Relaxed structures from a DFT study of the reaction Al(CH3)3* → Al(CH3)2* + CH3* on Al/Sc-terminated Al3Sc(111) precovered with 5.2 I per nm²

They can include metastable forms and reference structures, such as a clean host or a free molecule. Learned potentials proposed many of the starting structures, and made any amorphous part.

A slab (Al48I6Sc16), relaxed in rev-vdW-DF2 with the first 32 atoms held:
70
Lattice="11.5808 0 0 -5.7904 10.0292 0 0 0 25" pbc="T T F"
Sc 0 0 6
Al 2.895 0 6
Sc 5.79 0 6
Al 8.686 0 6
Al -1.448 2.507 6
Al 1.448 2.507 6
Al 4.343 2.507 6
Al 7.238 2.507 6
Sc -2.895 5.015 6
Al 0 5.015 6
Sc 2.895 5.015 6
Al 5.79 5.015 6
Al -4.343 7.522 6
Al -1.448 7.522 6
Al 1.448 7.522 6
Al 4.343 7.522 6
Al 1.448 0.836 8.364
Al 4.343 0.836 8.364
Al 7.238 0.836 8.364
Al 10.133 0.836 8.364
Sc 0 3.343 8.364
Al 2.895 3.343 8.364
Sc 5.79 3.343 8.364
Al 8.686 3.343 8.364
Al -1.448 5.85 8.364
Al 1.448 5.85 8.364
Al 4.343 5.85 8.364
Al 7.238 5.85 8.364
Sc -2.895 8.358 8.364
Al 0 8.358 8.364
Sc 2.895 8.358 8.364
Al 5.79 8.358 8.364
Al 0.001 1.7 10.678
Al 5.781 1.686 10.695
Al 1.456 4.188 10.733
Al 4.33 4.195 10.733
Al -4.314 9.192 10.707
Al -1.467 9.198 10.73
Al 1.441 9.219 10.694
Al 4.327 9.206 10.678
Sc 2.893 1.684 10.809
Sc 8.684 1.692 10.763
Al -1.46 4.198 10.804
Al 7.245 4.203 10.808
Al -2.898 6.685 10.816
Sc 0.002 6.698 10.785
Al 2.897 6.725 10.817
Sc 5.787 6.7 10.785
Sc -0.008 0.018 12.939
Sc 5.77 0.025 13.104
Al 7.158 2.501 13.119
Al 0.024 4.929 13.091
Al 5.746 4.957 13.107
Al -1.487 7.608 13.142
Al 1.435 7.616 13.114
Al 2.914 9.994 13.068
Al -1.365 2.47 13.159
Al 1.352 2.47 13.215
Al 4.416 2.539 13.152
Sc 2.888 5.014 13.178
Al -4.344 7.648 13.212
Al 4.365 7.636 13.151
Al -2.963 9.996 13.181
Sc 8.678 5.014 13.364
I 8.666 2.776 15.542
I -0.993 6.033 15.517
I 2.872 6.911 15.497
I 2.782 3.112 15.563
I 6.823 6.111 15.571
I 5.507 0.013 15.848
